Simulation summary

According to r2SCAN+rVV10, tetrakis(ethylmethylamido)hafnium adsorbed on a full inhibitor layer of butylphosphonic acid (bound by BuPO3H2 → PC4H10O3* + ½ H2; 5.4 per nm²), less one molecule per cell, on bare Cu(111) (1.48 nm² cell) (remark: not checked against measurements; the reference layer relaxed to a lower form) has a molecular adsorption energy (negative if bound) of -0.63 eV.